1. WMo$_{2}$C$_{3}$ (space group Cm, no. 8): rev-vdW-DF2 D(E) averaged from about 0.2 eV below to about 0.2 eV above E$_{F}$ 0.193 states/eV per atom
2. TiSn$_{2}$Se$_{6}$ (space group C2/m, no. 12), 2D sheet, 1 layer: DFT (r2SCAN) D(E) averaged from about 0.2 eV below to about 0.2 eV above E$_{F}$ 0.175 states/eV per atom
3. NiAl3 (space group C2/m), (010) surface, 6.9 Å film: WC D(E) averaged from about 0.2 eV below to about 0.2 eV above E$_{F}$ 0.474 states/eV per atom
4. (010)-oriented CoTe$_{2}$ surface (space group Pnnm, no. 58), 15.5 Å film: DFT (r2SCAN) D(E) averaged from about 0.2 eV below to about 0.2 eV above E$_{F}$ 0.471 states/eV per atom
5. (001)-oriented TiGeSi surface (space group C2/c, no. 15), 10.9 Å film: DFT (LDA) D(E) averaged from about 0.2 eV below to about 0.2 eV above E$_{F}$ 0.700 states/eV per atom
6. Ag2Cu, (0001) film, about 13 Å thick ({111} on the underlying cubic axes), with Cd for the outermost Ag: DFT (LDA) D(E) averaged from about 0.2 eV below to about 0.2 eV above E$_{F}$ 0.298 states/eV per atom
7. orthorhombic WTe$_{2}$, 2D sheet, 1 layer: r2SCAN+D3(BJ) D(E) averaged from about 0.2 eV below to about 0.2 eV above E$_{F}$ 0.132 states/eV per atom
8. Cu (space group Fm-3m), (110) surface, 18.9 Å film: PBE+D3(BJ) D(E) averaged from about 0.2 eV below to about 0.2 eV above E$_{F}$ 0.292 states/eV per atom
9. Li2AgSn (space group F-43m), (110) surface, 7.0 Å film: r2SCAN+rVV10 D(E) averaged from about 0.2 eV below to about 0.2 eV above E$_{F}$ 0.429 states/eV per atom
10. (001)-oriented In$_{2}$Ga surface (space group I4/mmm, no. 139), 18.9 Å film: DFT (PBE) D(E) averaged from about 0.2 eV below to about 0.2 eV above E$_{F}$ 0.415 states/eV per atom
11. TiVO4 (space group Cmmm), (010) surface, 13.2 Å film: DFT (PBE) D(E) averaged from about 0.2 eV below to about 0.2 eV above E$_{F}$ 0.374 states/eV per atom, spin polarization near the Fermi level 99.97 %, highest spin moment of any atom 0.819 μB
12. ThCd$_{3}$, (0001) surface slab, about 10 Å thick, with Ag for the outermost Cd: r2SCAN+SOC (remark: doubtful) D(E) averaged from about 0.2 eV below to about 0.2 eV above E$_{F}$ 0.790 states/eV per atom
13. (100)-oriented eta2-AlCu surface (space group C2/m, no. 12), 5.9 Å film: DFT (PBEsol) D(E) averaged from about 0.2 eV below to about 0.2 eV above E$_{F}$ 0.416 states/eV per atom
14. Fe$_{2}$PCl (space group P4mm, no. 99): rev-vdW-DF2 D(E) averaged from about 0.2 eV below to about 0.2 eV above E$_{F}$ 0.672 states/eV per atom, average Fermi velocity 2.321 10⁵ m/s, spin polarization near the Fermi level -23.64 %, highest spin moment of any atom 2.077 μB
15. In2BAs3 (space group P3m1): PBE+D3(BJ) D(E) averaged from about 0.2 eV below to about 0.2 eV above E$_{F}$ 0.068 states/eV per atom
16. (110)-oriented antifluorite Mg$_{2}$Pb surface, 14.7 Å film: DFT (PBE) D(E) averaged from about 0.2 eV below to about 0.2 eV above E$_{F}$ 0.055 states/eV per atom
17. LuS, (001) surface slab, about 11 Å thick, with Zr for the outermost Lu: DFT (PBEsol) D(E) averaged from about 0.2 eV below to about 0.2 eV above E$_{F}$ 0.535 states/eV per atom
18. TaP$_{4}$ (space group C2/c, no. 15): DFT (PBEsol) D(E) averaged from about 0.2 eV below to about 0.2 eV above E$_{F}$ 0.366 states/eV per atom
19. (11$\bar{2}$0)-oriented In$_{2}$CO surface (space group P3m1, no. 156), 5.6 Å film: DFT (PBEsol) D(E) averaged from about 0.2 eV below to about 0.2 eV above E$_{F}$ 0.355 states/eV per atom
20. (101)-oriented Zr$_{2}$Ir surface (space group I4/mcm, no. 140), 4.3 Å film: DFT (LDA) D(E) averaged from about 0.2 eV below to about 0.2 eV above E$_{F}$ 1.319 states/eV per atom
21. Fe3Co, (010) film, about 8 Å thick ({110} on the underlying cubic axes), with Mn for the outermost Co: DFT (LDA) D(E) averaged from about 0.2 eV below to about 0.2 eV above E$_{F}$ 1.120 states/eV per atom, spin polarization near the Fermi level -10.16 %, highest spin moment of any atom 3.267 μB
22. (001)-oriented C49 TiSi$_{2}$ surface (space group Cmcm, no. 63), 7.1 Å film: DFT (r2SCAN) D(E) averaged from about 0.2 eV below to about 0.2 eV above E$_{F}$ 0.417 states/eV per atom
23. (11$\bar{2}$0)-oriented WC-type NbN surface (space group P$\bar{6}$m2, no. 187), 7.3 Å film: DFT (PBE) D(E) averaged from about 0.2 eV below to about 0.2 eV above E$_{F}$ 0.567 states/eV per atom
24. AuCu (space group P-6m2), (11-20) surface, 8.6 Å film: PBEsol+D3(BJ) D(E) averaged from about 0.2 eV below to about 0.2 eV above E$_{F}$ 0.339 states/eV per atom
25. (100)-oriented W$_{2}$MoSi$_{6}$ surface (space group C2/m, no. 12), 5.9 Å film: DFT (PBE) D(E) averaged from about 0.2 eV below to about 0.2 eV above E$_{F}$ 0.475 states/eV per atom
26. TiMoAl6 (space group C2/m), (010) surface, 7.6 Å film: r2SCAN+D3(BJ)-ATM D(E) averaged from about 0.2 eV below to about 0.2 eV above E$_{F}$ 0.587 states/eV per atom
27. (001)-oriented rock-salt HfC surface (space group Fm$\bar{3}$m, no. 225), 7.0 Å film: WC+SOC D(E) averaged from about 0.2 eV below to about 0.2 eV above E$_{F}$ 0.189 states/eV per atom
28. TiO$_{2}$, (110) surface slab, about 10 Å thick, with S for the outermost O: DFT (r2SCAN) D(E) averaged from about 0.2 eV below to about 0.2 eV above E$_{F}$ 0.120 states/eV per atom, spin polarization near the Fermi level 34.06 %, highest spin moment of any atom 0.217 μB
29. (11$\bar{2}$0)-oriented TaNbN surface (space group P3m1, no. 156), 7.7 Å film: PW91 D(E) averaged from about 0.2 eV below to about 0.2 eV above E$_{F}$ 0.608 states/eV per atom
30. PtNiSi$_{2}$ (space group Pmc2$_{1}$, no. 26): DFT (PBE) D(E) averaged from about 0.2 eV below to about 0.2 eV above E$_{F}$ 0.231 states/eV per atom
31. (111)-oriented Rh surface, 19.7 Å film: DFT (PBE) D(E) averaged from about 0.2 eV below to about 0.2 eV above E$_{F}$ 1.494 states/eV per atom
32. Ag2CuSn (space group Pmn21), (100) surface, 6.9 Å film: DFT (LDA) D(E) averaged from about 0.2 eV below to about 0.2 eV above E$_{F}$ 0.324 states/eV per atom